| Formula | Case | Method | Remark | Result |
|---|---|---|---|---|
| reaction Ru(CH3)Cp(CO)2* → Ru(CH2)Cp(CO)2* + H* on Ru(0001) precovered with 10.1 H per nm² | 1.59 nm² cell | optB88-vdW//rev-vdW-DF2 | the same calculation in rev-vdW-DF2 missed its lab check on clean surfaces' barriers; the search may have missed a lower arrangement of the layer | activation barrier from the adsorbed reactant 0.62 eV; energy of the transition state relative to the gas-phase reactant -1.72 eV; energy of the transition state less that on the clean surface, both relative to the gas 0.52 eV |
| AlH(CH2CHCH2)_ads → Al(CH2CHCH2)_ads + H_ads on aluminum-terminated Ni2Al3(10-11) | - | RPBE//rev-vdW-DF2 | this method puts whole depositions too far uphill | reaction energy (each species adsorbed separately) 0.09 eV |